Computed values

(101)-oriented α-cristobalite SiO2 with a single-silanol surface concentration of 4.9 × 10¹⁴ cm⁻², surface O atom (bonded to Si, and to Hf of the adsorbate; 0.4 Å below the adsorbate-free surface's top heavy atom) beside the adsorbed product of the step O-H* + Hf(OEt)4 → O-Hf(OEt)3* + EtOH, coverage 0.61 per nm² / r²SCAN ΔSCF on r²SCAN+rVV10 geometries (remark: its lab check passed, but had no case like this; the product may have lower forms) / core-level O 1s binding energy (from the vacuum level of the adsorbate-free surface, calibrated to one measured line) 536.57 eV / core-level O 1s binding-energy shift (relative to the substrate's own line) -1.40 eV / initial-state part of the O 1s shift (relative to the substrate's own line) -0.84 eV / final-state (screening) part of the O 1s shift (relative to the substrate's own line) -0.56 eV
amorphous Al2O3 with 7.2 OH groups/nm², surface O atom (bonded to 3 Al, and to Ti of the adsorbate; 2.2 Å below the adsorbate-free surface's top heavy atom) beside intact adsorbed Ti(OMe)4, coverage 0.90 per nm² / HSE06 ΔSCF on r²SCAN+rVV10 geometries (remark: its lab check passed, but had no case like this; one small patch, and a learned potential made the glass; the surface is metastable, as it has a lower form) / core-level O 1s binding energy (from the vacuum level of the adsorbate-free surface, calibrated to one measured line) 536.79 eV / core-level O 1s binding-energy shift (relative to the substrate's own line) 0.80 eV